{"formula": "FePtNi6", "sg": "P4/mmm, #123", "xc": "SevenNet-0 (machine-learned potential)", "remark": "without LO-TO splitting", "highest optical phonon frequency at Γ [cm⁻¹]": 255}
{"formula": "PdCuNiSn", "sg": "F-43m", "case": "at 5 GPa", "xc": "PBEsol", "volume per atom [Å^3/atom]": 13.8}